We ran transition-state theory on r²SCAN+rVV10 on the reaction Hf(NMe2)4 → C8H23HfN4* + H* (by C-H scission; Hf(NMe2)4 = tetrakis(dimethylamido)hafnium) at a full inhibitor layer of hexanethiol (bound by HexSH → C6H13S* + ½ H2; 6.1 per nm²) on W (110), bare (in-plane cell area 1.48 nm², pressure of the gas 10 Pa) (remark: not checked against measurements; from a constrained structure, not a true saddle; the final products' energy is unknown; the inhibitors move aside, over an unknown barrier; with estimated vibrations) and found that its log10 of the site-normalized net reaction rate in s⁻¹ at 150 °C, with competing channels neglected is -121.4, its log10 of the site-normalized net reaction rate in s⁻¹ at 250 °C, with competing channels neglected is -99.5 and its log10 of the site-normalized net reaction rate in s⁻¹ at 350 °C, with competing channels neglected is -84.6.
When the reaction C2H2N3* + H2O → triazole + OH* at a full inhibitor layer of 1,2,4-triazole (bound by triazole + OH* → C2H2N3* + H2O; 3.4 per nm²) on OH-terminated amorphous SiO2 (4.1 OH nm⁻²) (in-plane cell area 1.45 nm², pressure of the gas 10 Pa) is calculated with transition-state theory on HSE06-D3(BJ)//r²SCAN+rVV10 (remark: r2SCAN+rVV10 missed its lab check on layers' densities and losses; one patch of a glass that a learned potential made; the loss may only thin the layer; the slab has a lower form), the log10 of the site-normalized net reaction rate in s⁻¹ at 150 °C, with competing channels neglected is 3.7, the log10 of the site-normalized net reaction rate in s⁻¹ at 250 °C, with competing channels neglected is 3.1, the log10 of the site-normalized net reaction rate in s⁻¹ at 350 °C, with competing channels neglected is 2.7 and the log10 of the site-normalized net reaction rate in s⁻¹ at 450 °C, with competing channels neglected is 2.4.
When the reaction O-H* + Mo(NtBu)2(NMe2)2 → O-Mo(NtBu)2(NMe2)* + HNMe2 (Mo(NtBu)2(NMe2)2 = bis(tert-butylimido)bis(dimethylamido)molybdenum) at a full inhibitor layer of butylphosphonic acid (bound by BuPO3H2 + OH* → PC4H10O3* + H2O; 5.4 per nm²), less one molecule per cell, on OH-terminated amorphous Al2O3 (7.2 OH nm⁻²) (in-plane cell area 1.11 nm², pressure of the gas 10 Pa) is calculated with transition-state theory on ωB97M-V//r²SCAN+rVV10 (remark: not checked against measurements; crowded by its periodic images; from a constrained structure, not a true saddle; one patch of a glass that a learned potential made; the final products' energy is unknown; the reference layer relaxed to a lower form; the slab has a lower form; with estimated vibrations), the log10 of the site-normalized net reaction rate in s⁻¹ at 150 °C, with competing channels neglected is -90.3, the log10 of the site-normalized net reaction rate in s⁻¹ at 250 °C, with competing channels neglected is -74.1 and the log10 of the site-normalized net reaction rate in s⁻¹ at 350 °C, with competing channels neglected is -63.1.
When the reaction N-[C4H8O]* + HfCp2Me2 → N-Hf(C5H5)2Me* + [C4H8O]Me* (HfCp2Me2 = bis(cyclopentadienyl)dimethylhafnium) at a full inhibitor layer of butanal (bound by butanal → C4H8O*; 0.9 per nm²) on amorphous Si3N4 with 4.3 NH2 and 4.3 NH per nm² (1.16 nm² cell, gas at 10 Pa) is calculated with transition-state theory on rev-vdW-DF2//r²SCAN+rVV10 (remark: not checked against measurements; a structure isn't fully relaxed; from a constrained structure, not a true saddle; its edge-sharing tetrahedra may be unusually reactive; one patch of a glass that a learned potential made; the final products' energy is unknown; the slab has a lower form; with estimated vibrations), the log10 of the site-normalized net reaction rate in s⁻¹ at 150 °C, with competing channels neglected is -47.5, the log10 of the site-normalized net reaction rate in s⁻¹ at 250 °C, with competing channels neglected is -39.0 and the log10 of the site-normalized net reaction rate in s⁻¹ at 350 °C, with competing channels neglected is -33.2.